Ir (Fm-3m), inclusion of four hexagonally stacked layers on (111), both faces together | r2SCAN (remark: not checked against measurements) | fault energy 937 mJ/m² | fault energy before relaxation 942 mJ/m²
Zn (P63/mmc), extrinsic stacking fault on (0001) | RPBE on r²SCAN geometries (remark: not checked against measurements) | fault energy 138 mJ/m²